The (112) face of orthorhombic Pr₂Pt₃ (Cmce) was studied in r²SCAN, where its electron work function equals 3.58 eV.
Within r²SCAN, orthorhombic Hf₂Ni₃Si₄ (Cmce) is found to have a B_0 of 192 GPa.
monoclinic GdBr₂Cl (C2/m) was studied in r2SCAN+rVV10, where its mass per unit volume equals 4.27 g/cm^3, its energy above the convex hull of competing phases equals 44 meV per atom and its atomisation energy per atom equals 4.41 eV/atom.
monoclinic Ti₃N₂ (C2/m) was studied in r²SCAN, where its B_0 equals 215 GPa.
titanite-type CaAlTaO₅ was studied in PBEsol, where its mass per unit volume equals 5.43 g/cm^3.
The (001) face of orthorhombic YPdCd₂ (Cmcm) was studied in r²SCAN, where its surface formation energy equals 1.09 J/m2.
Within HSE06, rhombohedral Bi₂SeS₂ (R3̄m) is found to have a calculated minimum direct band gap of 1.35 eV.
Within r²SCAN, the (001) surface of Nd2AlGe6 (C2/m) (remark: on (001), nearest to Ge) is found to have a dissociative adsorption barrier of gas-phase H₂ (r2SCAN) of 0.745 eV and a r2SCAN saddle-point energy for H₂ dissociation of 0.74 eV.
orthorhombic Ti₃B₄ (Immm) was studied in r²SCAN, where its modulus of elasticity in shear equals 227 GPa and its Young modulus equals 513 GPa.
Within r²SCAN, monoclinic Cu₃Sn₄ (C2/m) is found to have a modulus of elasticity in shear of 29 GPa and a Young modulus of 78 GPa.
The (110) surface of Mg2ZrO4 (Imma) was studied in r²SCAN, where its ionization potential (IP) equals 5.80 eV.
orthorhombic KPdGa₂Ge (C222₁) was studied in r2SCAN+rVV10, where its B_0 equals 65 GPa.
Within r2SCAN+rVV10, the (101̄5) face of 2H-molybdenum sulfoselenide (P6₃mc) (remark: may be polar) is found to have a surface formation energy of 1.14 J/m2.
Within HSEsol, tetragonal Cu₈TlAl₂₇As₁₈Se₁₈ (P4̄m2) is found to have a calculated band gap in the presence of spin-orbit coupling of 1.13 eV, a mass per unit volume of 4.35 g/cm^3 and an energy above the convex hull of competing phases of 38 meV per atom.
Within rev-vdW-DF2, rhombohedral InSb₃Te₆ (R3̄m) is found to have an average volume per atom of 32.3 Å³/atom.
P on Te's site in CuAlTe2 (I-42d) was studied in the study of a defect (r2SCAN, against HSE06's band edges), where its E_f(defect) at E_F = (E_V + E_C)/2 for the most favorable chemical potentials equals 0.10 eV.
Within r²SCAN, the (011̄7) face of trigonal Ta₃C₂ (P3̄m1) is found to have a r2SCAN-calculated fluorine adsorption energy ΔE_F of -2.529 eV.
A neutral S vacancy in TlTaS3 (Pnma) (S-rich) was studied in r²SCAN, where its E_form equals 1.35 eV.
CaAl2Si2-type BaCd2As2 (P-3m1) was studied in r2SCANh, where its average volume per atom equals 27.6 Å³/atom.
Within HSE06, orthorhombic ScAlTe₃ (Cmc2₁) is found to have a calculated minimum direct band gap of 1.33 eV and a calculated band gap in the presence of spin-orbit coupling of 1.07 eV.
SrZrO3 (P63/mmc) was studied in r²SCAN, where its magnetic moment per atom equals 0.00 μB per atom.
Within a fit to the RPA's screening (on r2SCAN's bands), orthorhombic CdZn₄Te₄Se (Imm2) is found to have a reciprocal screening length of 1.17 Å⁻¹.
Al5O6(BO3) (Cmc21) was studied in derived from HSE06, and from the study of self-trapping (r2SCAN, with the carrier's self-interaction removed), with any spin-orbit correction, where its calculated band gap (including any spin-orbit correction) minus the self-trapped hole level depth equals 4.15 eV.
In the lab, Na2Ti3O7 (P21/m) shows an optical gap of 3.7 eV (pristine, undoped, UV-vis diffuse reflectance). Within HSE06, monoclinic disodium trititanate (Na₂Ti₃O₇) (P2₁/m) is found to have a calculated band gap E_g of 4.83 eV.
orthorhombic Na₂CdSnS₄ (Pmn2₁) was studied in r²SCAN, where its formation enthalpy equals -0.95 eV/atom.
Within RPBE, the (110) surface of Zr3Ge (P42/n) is found to have a hydrogen adsorption energy calculated with the RPBE functional of -0.76 eV.
Within r2SCAN+rVV10, monoclinic AuSbTe (C2/c) is found to have a mass per unit volume of 9.09 g/cm^3, an energy above the convex hull of competing phases of -37 meV per atom and an atomisation energy per atom of 3.16 eV/atom.
Within r²SCAN, AuPO4 (C2/c) is found to have a mass per unit volume of 5.71 g/cm^3, an energy above the convex hull of competing phases of -119 meV per atom and an atomisation energy per atom of 4.43 eV/atom.
monoclinic CaCuSi₂ (P2₁/m) was studied in r²SCAN, where its average volume per atom equals 17.6 Å³/atom.
Within r²SCAN, the (010) surface of Rh2ZnB (Cmcm) is found to have a surface formation energy of 1.73 J/m2.
rhombohedral Sc₄C₂Se (R3̄m) was studied in r²SCAN, where its calculated band gap E_g equals 0.00 eV.
The (010) face of orthorhombic Ti₆MoRh₅ (Cmmm) was studied in r²SCAN, where its surface formation energy equals 1.89 J/m2.